DFT results

When substitutional vanadium on the hafnium site in baddeleyite-type hafnium dioxide (M_tot = 1 μ_B at q = 0, M_tot = 2 μ_B at q = -1) is calculated with DD-r2SCAN (remark: such barriers missed their lab check, and real ones can be far lower), the electron capture barrier from Marcus theory (initial charge state 0) is 1.62 eV.